Computed values

- low-cristobalite SiO$_2$(101) carrying 4.9 single silanol (≡Si–OH) sites per nm², etch step (*NH)SiF2(CH3) + HF(g) → *NH2 + SiF3(CH3)(g) (HF breaking the last Si-N back bond), 1.63 nm² cell: rev-vdW-DF2//r²SCAN+rVV10 (remark: not checked against measurements) adsorption energy before reaction (negative if bound) -0.46 eV, reaction energy (from the separated reactants to the separated products) -0.50 eV, reaction energy (from the separated reactants to the separated products, at the best site found) -0.64 eV, reaction energy (from the separated reactants to the adsorbed products, before desorption) -0.94 eV, desorption energy of the gaseous product 0.43 eV
- Al$_2$O$_3$ (amorphous, clean surface), etch step *AlCl2 + HCl(g) → *AlCl2-Cl + H (on 1 O) (HCl splitting its H-Cl bond; once the site has reacted with 2 HCl), at a site with one Al that starts bonded to O at 1.84, O at 1.87, O at 1.90, Cl at 2.12 and Cl at 2.39 Å, 1.11 nm² cell: HSE06-D3(BJ)//r²SCAN+rVV10 (remark: not checked against measurements; one patch of a glass that a learned potential made) adsorption energy before reaction (negative if bound) -0.72 eV, reaction energy (from the separated reactants to the product) -0.73 eV
- otherwise hydrogen-terminated Si(001) 2x1 surface, reaction GeH3Cl(g) → GeH3* + Cl* (dissociative adsorption) at neighbouring atoms of two dimers in one row (bare Si and bare Si), 2.36 nm² cell: HSE06-D3(BJ)//r²SCAN+rVV10 (remark: not checked against measurements) adsorption energy before reaction (negative if bound) -0.61 eV, reaction energy (from the separated reactants to the product) -3.10 eV
- hydroxylated hexagonal La$_2$O$_3$(0001) (10.0 OH nm⁻²), reaction O-Zr(NMe2)3* + H2O → O-Zr(NMe2)2(OH)* + HNMe2 (co-reactant's ligand exchange; following O-H* + Zr(NMe2)4 → O-Zr(NMe2)3* + HNMe2; the grafted Zr is bonded to one O and two OH of the surface), 1.20 nm² cell: rev-vdW-DF2//r²SCAN+rVV10 (remark: not checked against measurements) adsorption energy before reaction (negative if bound) -0.81 eV, reaction energy (from the separated reactants to the separated products) -0.66 eV, reaction energy (from the separated reactants to the adsorbed products, before desorption) -0.72 eV, desorption energy of the gaseous product 0.05 eV
- Ge(111) capped by a monolayer of Br, one on each topmost Ge, etch step Cl2(g) → Cl (on a further Br) + Cl (on a further Ge), with the surface's Ge-Br parted, which frees BrCl (the first reaction of Cl2 near the Ge-Ge back bond of (*Ge)3GeBr), 1.25 nm² cell: HSE06-D3(BJ)//r²SCAN+rVV10 with a ωB97M-V cluster correction (remark: not checked against measurements) adsorption energy before reaction (negative if bound) -0.16 eV, reaction energy (from the separated reactants to the product) -0.46 eV
- a-Si$_3$N$_4$ with coverages of 4.3 nm⁻² for F and 4.3 nm⁻² for NH, etch step (*N)2(*NH)SiF + HF(g) → (*N)(*NH)SiF2 + *NH (HF breaking the Si-N back bond (to *N)), at the Si that starts bonded to F at 1.59, N at 1.69, N at 1.80 and N at 1.84 Å, whose 1.80 Å bond breaks, 1.16 nm² cell: r²SCAN+rVV10 (remark: not checked against measurements; one patch of a glass that a learned potential made; one site of one small amorphous model; the surface is metastable, as it has a lower form) adsorption energy before reaction (negative if bound) -0.50 eV, reaction energy (from the separated reactants to the product, at the best site found) -2.29 eV
- surface-fluorinated bixbyite In$_2$O$_3$(111) (F coverage: 3.4 atoms/nm²), ligand transfer F* + AlCl(CH3)2 → Cl* + AlF(CH3)2, which hands Cl to a top In atom (originally bonded to 3 O and 3 F), 1.78 nm² cell: r²SCAN+rVV10 (remark: not checked against measurements; the reagent may bind far more strongly at the surface's O) adsorption energy before reaction (negative if bound) -2.39 eV
- clean GaAs(001)-c(4×4)β surface, reaction SbH3(g) → SbH2* + H* (dissociative adsorption) at the two atoms of one dimer (bare As and bare As), the dimer is the middle one of its block, 1.28 nm² cell: HSE06-D3(BJ)//r²SCAN+rVV10 (remark: not checked against measurements) adsorption energy before reaction (negative if bound) -0.53 eV
- F-terminated m-HfO$_2$($\bar{1}$11) (18.3 F nm⁻²), ligand transfer F* + CH3COOH → CH3COO* + HF, which hands CH3COO to a top Hf atom (originally bonded to 5 F and 3 O), 1.31 nm² cell: HSE06-D3(BJ)//r²SCAN+rVV10 (remark: not checked against measurements; the starting site has a lower form; the surface is metastable, as it has a lower form) adsorption energy before reaction (negative if bound) -1.49 eV
- MgF$_2$(110) slab, ligand transfer F* + TiCl4 → Cl* + TiFCl3, which hands Cl to a top Mg atom (originally bonded to 5 F), 1.58 nm² cell: HSE06-D3(BJ)//r²SCAN+rVV10 (remark: not checked against measurements) adsorption energy before reaction (negative if bound) -1.49 eV
- otherwise uncovered (10$\bar{1}$0) surface of GaN, reaction NH3(g) + Cl* → NH2* + HCl(g) (exchange with a surface group; the molecule's H atom bonds to the surface group's Cl atom, and the rest of the molecule stays on the surface) at a surface Ga atom, a neighbouring N bears H, 1.32 nm² cell: r²SCAN+rVV10 (remark: not checked against measurements) adsorption energy before reaction (negative if bound) -1.90 eV, reaction energy (from the separated reactants to the separated products) 1.49 eV, reaction energy (from the separated reactants to the adsorbed products, before desorption) 0.83 eV, desorption energy of the gaseous product 0.66 eV